First-principles data

Calculations on HfZr8Co2 in P-1 with r2SCAN yield a resistivity times mean free path along worst axis of 29.7 ×10⁻¹⁶ Ω m².
Calculations on AgBiVO5 in P-1 with r2SCAN yield a volume of 14.5 Å³ per atom.
With r2SCAN+U, we obtain for Ni2V2O7 in C2/m a shear modulus of 49.2 GPa, a Young's modulus of 132 GPa, a Poisson ratio of 0.34, a density of 4.24 g/cm³, a hydrostatic bulk modulus of 133 GPa and a universal anisotropy index of 0.27.
With r2SCAN+U, we obtain for KNiTc₂O₈ in C2/m a theoretical whole band gap of the insulating spin of 3.06 eV.
Calculations on RbCrV₂O₇ in P2/c with r2SCAN+U yield a mean Bader basin volume (Rb) of 23.9 Å³, a mean Bader basin volume (Cr) of 7.7 Å³, a mean Bader basin volume (V) of 6.6 Å³ and a mean Bader basin volume (O) of 13.3 Å³.
With r2SCAN+U, we obtain for NiPd₂F₉ in P321 a density of 4.75 g/cm³.
Calculations on ordered Na₁.₅Li₀.₅ZrSe₃ in C2/m with r2SCAN yield an electron density of states mass of 0.85 m_e, an effective density of conduction states at 300 K of 2e+19 per cm³, a distance to the next conduction band of 0.22 eV, a hole mass of 0.69 m_e, a hole density of states mass of 1.4 m_e and an effective density of valence states at 300 K of 4e+19 per cm³.
Calculations on Rb2Ba3Br8 in C2/m with HSE06 yield a theoretical least direct gap of 5.70 eV and a theoretical band gap with spin-orbit coupling of 5.59 eV.